Calculated properties

Calculations on Ge replacing Ga (site 2 of 3) in trigonal Ga<sub>6</sub>AsN<sub>5</sub> in P31m (1 in 18) with LDA yield a theoretical maximum bandgap in the neighbourhood of the Fermi energy of 0.658 eV and a theoretical energy separation between the highest filled and lowest empty states of 0.000 eV.
With r²SCAN, we obtain for As substituting for Se in Ga2TeSe in P63mc (1 in 8) (remark: doubtful: the moment doesn't fit the electron count, so bands are partly filled on this k-mesh) a net spin magnetic moment per cell of 0.556 Bohr magnetons and a maximum site-projected spin moment of 0.064 Bohr magnetons.
Calculations on tetragonal Nb<sub>4</sub>N<sub>5</sub> in I4/m with LDA yield a D(E) averaged from about 0.4 eV below to about 0.4 eV above E<sub>F</sub> of 0.242 states/eV per atom.
Calculations on the (110) surface of Ti2RuCu in P4/mmm (6.5 Å film) with MACE-MPA-0 (machine-learned potential) yield a surface energy per unit area of 1.93 J m-2.